DFT results

Compound; Symmetry; experimental value; Functional; Result
strontium ferrate(VI); Pnma; -; r2SCAN+U; "mass per unit volume 4.20 g/cm3; energy above the convex hull of competing phases 199 meV atom⁻¹"
NaAuCO3; C2/c; -; r2SCAN; theoretical band gap 1.72 eV
Cs3CoO4; C2/m; -; r2SCAN+U; theoretical band gap 0.72 eV
CaCr2Cl6; P-1; -; r2SCAN+rVV10; theoretical minimum direct energy gap 1.51 eV
BaMnS2; Cmcm; BaMnS2 (SrZnO2 type, Pnma): density 4.19 g/cm³ (X-ray diffraction); r2SCAN+rVV10; "mass per unit volume 4.27 g/cm3; energy of cohesion 4.78 eV/atom"
LiZn2BO4; I-4; -; r2SCAN; theoretical minimum direct energy gap 3.54 eV
Tl5Ag9Te6; P312; -; PBE; net magnetic moment μ 0.00 Bohr magnetons per atom
Cu3ZnAsO8; R-3m; -; r2SCAN; "highest magnetic moment on any atom 0.98 μB; Js 0.00 T; magnitude of the spin polarization at the Fermi level 0.0 %; energy of the lowest non-ferromagnetic order relative to the ferromagnetic state -4.2 meV per magnetic atom"